DFT results

formula; symmetry; case; theory; remark; result
α-quartz SiO2; P3221; Sn on Si's site next to interstitial Li, charge 0, spin 1/2, about C1 symmetry, nucleus: O with 2 Si at 1.61 Å, 3.24 Å from the atom with the most spin; PBEsol on HSE06 geometries; -; "isotropic hyperfine parameter a for ¹⁷O -30.3 MHz; axial component of the ¹⁷O hyperfine tensor, (A∥ − A_iso)/2 -3.19 MHz; ¹⁷O nuclear quadrupole coupling e²Qq/h -5.23 MHz; ∫(ρ↑ − ρ↓) dV over the atom's Voronoi cell 0.053 electrons"
monoclinic hafnium(IV) oxide; -; silicon–silicon defect pair (Si_Hf–Si_Hf), charge -1, spin 1/2, about C1 symmetry, nucleus: O with 1 Si at 1.70 Å and 2 Hf at 2.11 to 2.15 Å, 1.7 Å from the atom with the most spin; r²SCAN on HSE06 geometries; "this charge is never the stable one; in a test radical the isotropic part was over 25% off the all-electron value"; "isotropic hyperfine parameter a for ¹⁷O -31.5 MHz; axial component of the ¹⁷O hyperfine tensor, (A∥ − A_iso)/2 -8.07 MHz"